DFT results

Ti2S3Se, sheet / GGA-PBEsol / ionization potential 6.2 eV
BiFS2Sr, two-dimensional structure / DFT-LDA / ionization potential 5.4 eV
GeSe4Sn, two-dimensional structure / GGA-PBE / ionization potential 5.5 eV
CrOBr (chromium oxide bromide), two-dimensional structure, in the unit cell of CrOCl / HSE / ionization potential 6.9 eV
MoTe4W, two-dimensional structure, isotropic in-plane strain of +0.5% / r²SCAN / ionization potential 4.9 eV
MoSeTe, sheet / HSE06@PBE / ionization potential 5.1 eV
AsSSbTe2, two-dimensional structure, isotropic in-plane strain of +1.5% / GGA-PBEsol (remark: doubtful) / ionization potential 5.9 eV
MoO3 (molybdic oxide), two-dimensional structure, isotropic in-plane strain of +2.4% / GGA-PBEsol / ionization potential 8.6 eV
SbGaSe2Te, sheet / GGA-PBEsol (remark: doubtful) / ionization potential 4.4 eV
PtSe4Sn, two-dimensional structure / GGA-PBEsol / ionization potential 5.4 eV
S4SnZr, two-dimensional structure / r²SCAN / ionization potential 6.8 eV
GaTe (gallium(II) telluride), two-dimensional structure / GGA-PBEsol / ionization potential 5.4 eV
Bi2InSbTe6, sheet / r²SCAN (remark: doubtful) / ionization potential 5.3 eV
LuS2Se2Ta, two-dimensional structure / RPBE (remark: doubtful) / ionization potential 5.6 eV
Bi4S3Te3, two-dimensional structure / HSE / ionization potential 5.8 eV
AuHO2, sheet, +1.5% uniaxial strain along a shortest lattice vector, other dimensions held / PBE0@PBE (remark: doubtful) / ionization potential 8.0 eV
Sb2SeTe2, two-dimensional structure, isotropic in-plane strain of +0.75% / HSE06@PBE (remark: doubtful) / ionization potential 5.6 eV
SnSe2 (tin(IV) selenide), two-dimensional structure / r²SCAN / ionization potential 6.4 eV
BiO4S4ScTa2, two-dimensional structure / HSE (remark: doubtful) / ionization potential 6.0 eV
O4PbSn3, two-dimensional structure / PBE+D3 (remark: doubtful) / ionization potential 4.9 eV
As2S3 (diarsenic trisulfide), two-dimensional structure, uniaxial ΔL/L0 = +2% along the in-plane direction orthogonal to a shortest lattice vector / r2SCAN+D3(BJ) / ionization potential 5.9 eV
HfPt2SSe5, sheet, +1% uniaxial strain along a shortest lattice vector / HSE06@PBE (remark: doubtful) / ionization potential 6.0 eV
Hf2S3Se, two-dimensional structure / GGA-PBEsol (remark: doubtful) / ionization potential 6.2 eV
HfS2Se2Sn, two-dimensional structure, in-plane uniaxial ε = +2%, ⊥ shortest lattice translation, other dimensions kept constant / HSE (remark: doubtful) / ionization potential 6.6 eV
SbSeTe2Y, two-dimensional structure / HSE (remark: doubtful) / ionization potential 6.4 eV
Ge2SSe, two-dimensional structure, +4% uniaxial strain along the shortest lattice vector, other dimensions fixed / rev-vdW-DF2 / ionization potential 5.0 eV
BiGe2S5Sb, two-dimensional structure / HSE06@PBE (remark: doubtful) / ionization potential 5.9 eV
SSe3Ti2, two-dimensional structure / GGA-PBE / ionization potential 6.0 eV
GeSb2Te4, sheet / GGA-PBE (remark: doubtful) / ionization potential 4.6 eV
GeP (germanium monophosphide), two-dimensional structure, isotropic in-plane strain of +2.25% / DFT-LDA / ionization potential 5.8 eV
CaH2O2, two-dimensional structure / PBEsol+D3(BJ) / ionization potential 4.9 eV
GaSSeTl, two-dimensional structure / WC (remark: doubtful) / ionization potential 6.7 eV